Calculated properties

SrNi2RuGa4 (space group R-3m) by DFT-r2SCAN => plasma frequency 3.87 eV, rms Fermi velocity 4.52 ×10⁵ m/s, resistivity times mean free path 17.1 ×10⁻¹⁶ Ω m², lowest plasma frequency 1.61 eV, highest plasma frequency 4.61 eV, resistivity times mean free path along best axis 12.3 ×10⁻¹⁶ Ω m²
Th2Tl (space group I4/mcm) by DFT-r2SCAN (remark: metallic, and in good metals electrons carry most of the heat) => electronic thermal conductivity by Wiedemann Franz at 300 K 16 W/(m K), bulk over shear modulus 2.51, longitudinal sound speed 3.02 km/s, transverse sound speed 1.54 km/s, mean sound speed 1.73 km/s, Debye temperature 163 K, minimum lattice thermal conductivity 0.34 W/(m K)
MgHgTe2 (space group C2/c) by DFT-HSE06 => calculated band gap 1.92 eV
NiRhRuV (space group Pmmm, orthorhombic) by DFT-r2SCAN => electrons per atom (filled shells, Rh 4d) 8.2, band centre from the Fermi level (filled shells, Rh 4d) -3.44 eV